Simulation summary

gahnite (zinc aluminate) / DFT-PBE (remark: doubtful) / hole mass (harmonic mean over directions) 0.882 m_e
Sc4GaN5 in R-3m / DFT (LDA) (remark: doubtful: the gap is so narrow that the bands may be inverted) / hole mass (harmonic mean over directions) 0.640 m_e
Mg<sub>3</sub>Se<sub>2</sub>S in #36, +1.5% biaxial strain in the (010) plane, other dimensions held / DFT-PBEsol / hole mass (harmonic mean over directions) 0.616 m_e / energy relative to the unstrained cell 3.704 meV/atom / mean in-plane stress, positive in tension 1.586 GPa
4H-germanium carbide, +2% biaxial strain in the (0001) plane, other dimensions held / DFT-r2SCAN / hole mass (harmonic mean over directions) 0.370 m_e / energy relative to the unstrained cell 14.36 meV/atom / mean in-plane stress, positive in tension 9.329 GPa
CsRbTeI<sub>6</sub> in #216 / SCAN (remark: doubtful) / hole mass (harmonic mean over directions) 0.781 m_e
ordered GaSe<sub>0.5</sub>S<sub>0.5</sub> in #187, -2.4% biaxial strain in the (0001) plane / GLLB-SC / hole mass (harmonic mean over directions) 0.474 m_e
AgCdVO<sub>4</sub> in #62 / LAK (remark: doubtful) / hole mass (harmonic mean over directions) 2.974 m_e
rutile tin dioxide, +0.5% biaxial strain in the (001) plane / DFT-PBE / hole mass (harmonic mean over directions) 1.468 m_e / energy relative to the unstrained cell 0.410 meV/atom / mean in-plane stress, positive in tension 1.308 GPa
YLuTa<sub>2</sub>O<sub>8</sub> in #5 / DFT-PBEsol / hole mass (harmonic mean over directions) 1.809 m_e
HfSiC2 in P63mc / DFT-PBE / hole mass (harmonic mean over directions) 0.384 m_e
Al<sub>6</sub>P<sub>5</sub>As in #21 / DFT (LDA) / hole mass (harmonic mean over directions) 0.323 m_e
Al<sub>7</sub>P<sub>4</sub>As<sub>2</sub>Sb in #8 / DFT-PBEsol / hole mass (harmonic mean over directions) 0.348 m_e
Mg<sub>3</sub>Al<sub>2</sub>N<sub>4</sub> in #15, +1.2% uniaxial strain along [100] / DFT (LDA) (remark: doubtful) / hole mass (harmonic mean over directions) 1.543 m_e
RuGa<sub>3</sub> in #136 / vdW-DF-cx / hole mass (harmonic mean over directions) 0.281 m_e
anatase titanium dioxide in #141 / GFN1-xTB (tight binding) (remark: doubtful) / hole mass (harmonic mean over directions) 1.195 m_e; vs experimental value: hole mass 0.8 m_e (anatase, 298 K)
magnesium titanate in #8 / DFT-PBEsol / hole mass (harmonic mean over directions) 1.751 m_e